Task: estimate the r2SCAN result for the point defect Mg_Sc (next to 6 Cl) in rhombohedral Sc7BCl12 [#148] (1/14 substitution).
Answer: cell parameter a 13.04 Å, lattice constant c 8.945 Å, average bond length at the dopant site (6 nearest neighbors) 2.496 Å and relative change in volume per atom 0.152 %

Q: What does r2SCAN+rVV10 give for the point defect Zn_In (site 8 of 8) in triclinic Mg2In4Ga [#1] (1/16 substitution)?
A: The D(E) averaged from about 0.4 eV below to about 0.4 eV above EF is 0.384 states/eV per atom.

Q: What does r2SCAN give for rutile-type iridium dioxide?
A: The stiffness matrix element C33 is 667.9 GPa, the stiffness matrix element C44 is 116.4 GPa and the Poisson's ratio (Voigt–Reuss–Hill average) is 0.340.

Task: estimate the r2SCAN result for orthorhombic Ti3Pt2PdZn2Al [#38].
Answer: volume per atom 15 Å³ per atom

Q: What does r2SCAN give for tetragonal Ti6RuFe [#139]?
A: The ΔHf is -0.2 eV per atom.

Q: What does vdW-DF-cx give for a neutral H interstitial in GeSb2S4 [R3m] (28-atom cell, from the pure elements) (remark: doubtful: it includes the strain energy of another functional's geometry)?
A: The formation energy is 0.5 eV.

Task: estimate the HISS result for the (100) surface of tetragonal tripotassium vanadate (K3VO4) [#121] (slab thickness = 13.9 Å).
Answer: ionization potential (IP) 6.4 eV

Q: What does AK13 give for Pt substituting for In in InGaZnO4 [R3m] (1 in 4)?
A: The calculated widest band gap in the vicinity of the Fermi level is 2.079 eV and the calculated HOMO-LUMO gap is 0.000 eV.
Experimentally, undoped InGaZnO4 (phase not stated) has a band gap of 3.4 eV.

Q: What does MACE-MPA-0 (machine-learned potential) give for cubic TaCoCuAl [#216]?
A: The Voigt–Reuss–Hill shear modulus is 57.56 GPa, the Young's modulus (Voigt–Reuss–Hill average) is 158.5 GPa, the stiffness matrix element C11 is 248.8 GPa, the stiffness matrix element C12 is 196.7 GPa, the stiffness matrix element C44 is 97.07 GPa and the Poisson's ratio (Voigt–Reuss–Hill average) is 0.377.

Q: What does MACE-MPA-0 (machine-learned potential) give for the point defect Al_In (4-fold site) in tetragonal In3S4 [#141] (1/12 substitution)?
A: The substitutional energy is -1.0 eV.

Task: estimate the PBEsol result for Ba2Al3GaSe8 [Pm].
Answer: calculated energy band gap 2.5 eV

Q: What does HSE06 give for W substituting for Ag in orthorhombic AgCNS [Pnnm] (25% W)?
A: The calculated HOMO-LUMO gap is 0.000 eV.